Simulation summary

Task: estimate the harmonic transition-state theory on RPBE//rev-vdW-DF2 result for the reaction CH3Cl* → CH3* + Cl* on Al/Ir-terminated IrAl(110) (remark: the reactant is unbound in this method, so this means little).
Answer: log10(k<sub>f</sub>/s⁻¹) at 200 °C 5.0, log10(k<sub>f</sub>/s⁻¹) at 300 °C 6.6 and log10(k<sub>f</sub>/s⁻¹) at 400 °C 7.7

Q: What does harmonic transition-state theory on r2SCAN+rVV10//rev-vdW-DF2 give for the reaction Ru(chd)* + O* → Ru* + cyclo[CH(O)CH2CH2CHCHCH]* on Ru(0001) (chd: 1,3-cyclohexadiene) (remark: the same calculation in rev-vdW-DF2 missed its lab check on barriers)?
A: The 200 °C forward rate constant per site at unit coverages, log10(k/s⁻¹) is -11.5, the 300 °C forward rate constant per site at unit coverages, log10(k/s⁻¹) is -7.4, the 400 °C forward rate constant per site at unit coverages, log10(k/s⁻¹) is -4.6 and the common logarithm of the rate constant of the back reaction in s⁻¹ per site, at 300 °C and unit coverages is 0.1.

Q: What does harmonic transition-state theory on rev-vdW-DF2 give for the CH<sub>3</sub>I* ⟶ CH<sub>3</sub>* + I* dissociation on the mixed Ru/Si-terminated (110) facet of RuSi (CsCl type) (remark: this method missed its lab check on barriers)?
A: The log10(k<sub>f</sub>/s⁻¹) at 200 °C is 3.7, the log10(k<sub>f</sub>/s⁻¹) at 300 °C is 5.3, the log10(k<sub>f</sub>/s⁻¹) at 400 °C is 6.3, the common logarithm of the rate constant of the back reaction in s⁻¹ per site, at 300 °C and unit coverages is -2.1 and the log10 of the probability of reaction per surface impingement from the gas at 300 °C is -3.2.

Q: What does harmonic transition-state theory on optB88-vdW//rev-vdW-DF2 give for Ni(cyclo-CCHCHCHCH)(NO)* → Ni(NO)* + cyclo-CCHCHCHCH* on Ni(111) (remark: the same calculation in rev-vdW-DF2 missed its lab check on barriers; a ligand is bound by another atom than usual; close to its periodic image, so may depend on the cell's size)?
A: The log10(k<sub>f</sub>/s⁻¹) at 200 °C is 0.2, the log10(k<sub>f</sub>/s⁻¹) at 300 °C is 2.4, the log10(k<sub>f</sub>/s⁻¹) at 400 °C is 4.0 and the common logarithm of the rate constant of the back reaction in s⁻¹ per site, at 300 °C and unit coverages is 11.5.